Compound	Symmetry	System	Method	Remark	Result
the reaction Ru(C2H5)* + H* → Ru* + C2H6* on Ru(10-11)	-	-	harmonic transition-state theory on optB88-vdW//rev-vdW-DF2	the same calculation in rev-vdW-DF2 missed its lab check on barriers; the saddle is only one stage's, and another may be higher; DFT didn't follow the whole path	log10 of the forward rate coefficient in s⁻¹ per surface site at 200 °C, for unit coverages of the reactants 2.3; log10 of the forward rate coefficient in s⁻¹ per surface site at 300 °C, for unit coverages of the reactants 4.2; log10 of the forward rate coefficient in s⁻¹ per surface site at 400 °C, for unit coverages of the reactants 5.6; lg(k$_{rev}$/s⁻¹) at 300 °C, site-normalised, unit coverages 8.8
clean amorphous InGaZnO$_4$ surface	-	O atom (bonded to H and O; donating an H bond to O) of intact adsorbed H2O2, coverage 0.86 per nm²	HSE06 ΔSCF on r2SCAN+rVV10 geometries	its lab check passed, but had no case like this; one small patch, and a learned potential made the glass; at best metastable, as a reacted form is lower; less sure, as electrons probably drifted into a level that the hole pulls down	O 1s BE (vs. E$_{vac}$ of the adsorbate-free surface, one-point calibration to experiment) 538.94 eV; ΔBE(O 1s) vs. the substrate peak 2.89 eV
CH$_3$CHCH* dissociation to CH$_3$CCH* + H* at the (321) surface of molybdenum	-	-	harmonic transition-state theory on r2SCAN+rVV10//rev-vdW-DF2	the same calculation in rev-vdW-DF2 missed its lab check on barriers; no saddle was found on the path	log₁₀ of the forward rate constant k$_f$ (s⁻¹) at 200 °C 11.8; log₁₀ of the forward rate constant k$_f$ (s⁻¹) at 300 °C 12.3; log₁₀ of the forward rate constant k$_f$ (s⁻¹) at 400 °C 12.6; lg(k$_{rev}$/s⁻¹) at 300 °C, site-normalised, unit coverages 1.6
OSG (SiCOH) with two methyl groups per three Si atoms (modeled as Si$_{27}$C$_{18}$O$_{45}$H$_{54}$)	-	reaction Si-O + H2 → Si-H + H-O of one molecule with one Si-O bond, at one 1.64 Å bond picked for a low transition state, with the attacked Si bonded to 3 O and 1 C, and the leaving O to 2 Si at an angle of 127° to the bond	PBE0-D3(BJ) on r2SCAN+rVV10 geometries	not checked against measurements; the glass is a bond-switching model	encounter complex energy relative to the infinitely separated molecule and glass 0.02 eV
single gas-phase pair of neutral Be and Ne atoms	-	lowest electronic state found, head-on collision, by centre-of-mass energy	scalar-relativistic Hartree-Fock	not checked against measurements	internuclear separation at closest approach for E = 1000 eV 0.1995 angstrom; internuclear separation at closest approach for E = 3000 eV 0.1052 angstrom
Ta$_2$Si	I4/mcm, No. 140	off-center Cl on the Ta site	PBEsol + defect scattering theory	not checked against measurements; spin-orbit coupling would change it	Tr(Δρ$_0$)/(3c) (c → 0) 73.8 μΩ cm per at.%
Si0.5Ge0.5(100), with OH on each dimer's Si and H on its Ge, on alternate sides of the row, after replacing 1.6 OH per nm² by F	-	removal of one surface atom as SiF(g), 1.23 nm² cell	rev-vdW-DF2//r2SCAN+rVV10	not checked against measurements; an upper bound; one random arrangement of the alloy	removal energy at the easiest site found, with any ligands taken from the surface 5.04 eV
gas-phase dissociative electron attachment e⁻ + GeH2(OMe) → GeH(OMe)⁻ + H	-	-	B2GP-PLYP-D3(BJ)//ωB97X-D3(BJ)	not checked against measurements	thermochemical threshold at 0 K 1.15 eV